{"compound": "Ta(110) under 1.5% of biaxial tension", "method": "r²SCAN+rVV10", "εd (surface-layer Ta, EF = 0) [eV]": 1.22}